First-principles data

compound & case & theory & remark & result \\
\hline
excess Sn atom in non-crystalline Si$_{4}$O$_{5}$N$_{2}$ & E$_{F}$ at midgap & r2SCAN & not checked against measurements; a learned potential made the glass; no lower charge was tried & most stable charge state 0.00 e \\
amorphous In-Ga-O with In:Ga = 1:2 & Ga atom (bonded to 5 O at 1.88 to 2.02 Å) (the lower in coupling of 2 such), sample 5, generated by quenching, no defect introduced & LAK on r2SCAN geometries & such values missed their lab check; a learned potential made the glass & quadrupole coupling C_Q of ⁷¹Ga -10.8 MHz \\
gas-phase protolysis NbH3Cp2 + HCOOH → NbH2(HCOO)Cp2 + H2 & - & transition-state theory with Eckart tunneling on PW6B95-D3(BJ)//ωB97X-D3(BJ) & the same calculation in ωB97M-V missed its lab check on rates & log10 of the rate constant in cm³ molecule⁻¹ s⁻¹ (100 °C, high-pressure limit) -26.0; log10 of the rate constant in cm³ molecule⁻¹ s⁻¹ (200 °C, high-pressure limit) -23.4; log10 of the rate constant in cm³ molecule⁻¹ s⁻¹ (300 °C, high-pressure limit) -21.7; log10 of the rate constant in cm³ molecule⁻¹ s⁻¹ (400 °C, high-pressure limit) -20.4 \\
fluorinated monoclinic HfO$_{2}$($\bar{1}$11) with a surface F density of 18.3 × 10¹⁴ cm⁻² & surface Hf atom (bonded to 4 F and O, and to O and C of the adsorbate; 0.2 Å below the adsorbate-free surface's top heavy atom) beside intact adsorbed AlMe2(OiPr), coverage = 0.76/nm2 & r2SCAN on r2SCAN+rVV10 geometries & the surface is metastable, as it has a lower form; a bond of the surface opens & Bader charge of Hf (ground state) 2.73 e \\